1. NiSn$_6$Tm$_2$ (Cmmm): r2SCAN meta-GGA interband ε2 (0.5 eV) 56, interband ε2 (0.75 eV) 52, interband ε2 (1 eV) 33, interband ε2 (1.25 eV) 31, interband ε2 (1.5 eV) 33, interband ε2 (2 eV) 24